Simulation summary

According to r2SCAN shifted to the HSE06 gap, cubic Ag2O in Pn-3m has a direct absorption coefficient at 589 nm of 0.11 per μm and a photovoltaic efficiency limit of a 0.5 μm film from direct optical transitions of 3.4 %.